Computed values

Crystal; Space group; System; Functional; Formation energy [eV/atom]
Na2ZnSnSe4; I-42m; I-42m order with 33% unlike pairs; SOGGA; -0.65
BaLa3Te4; Cmmm; -; DFT-r2SCAN; -1.88